Calculated properties

an extra La atom in amorphous Ta2O5, charge +3, mean over cells by r2SCAN (remark: not checked against measurements; a learned potential made the glass; a lower path may be missing) → barrier for 10 Å migration out of its deepest site 3.38 eV
uncovered Pt(111) substrate, one impact of a neutral 14.3 eV Xe atom, incident axis tilted 45° from the surface normal, two top-layer Pt atoms 0.97 and 1.34 Å off axis, slab T = 0 K, depth from the top host atom (+ below, − above) by r2SCAN molecular dynamics (remark: one trajectory, not a mean) → lattice kinetic energy of the slab at time 90.3 fs 1.11 eV, lattice kinetic energy of the slab at time 94.3 fs 1.93 eV, lattice kinetic energy of the slab at time 133.7 fs 3.59 eV, lattice kinetic energy of the slab at time 174.4 fs 3.16 eV, lattice kinetic energy of the slab at time 234.7 fs 2.02 eV, lattice kinetic energy of the slab at time 275.2 fs 2.25 eV
amorphous In-Zn oxide (In:Zn = 1:2), Zn atom (bonded to 4 O; 2.18 Å from the defect) at an O vacancy (charge +2; the missing O was bonded to 3 In and 2 Zn; nearest metals Zn at 2.2 Å, In at 2.4 Å, In at 2.4 Å, Zn at 2.4 Å and In at 2.6 Å) by r2SCAN (remark: such values missed their lab check; a learned potential made the glass) → C_Q(⁶⁷Zn) -12.5 MHz, electric-field-gradient (EFG) asymmetry η 0.89
Ba+Nb co-substituted HfO2 with the tetragonal P42/nmc structure (cation-site fractions: 3.12% Ba, 6.25% Nb), fully relaxed, single Hf29Nb2BaO64 SQS by r2SCAN+rVV10 (remark: not checked against measurements; the tetragonal cell is distorted, and is tetragonal only on average) → theoretical energy band gap (counting any defect levels) 3.72 eV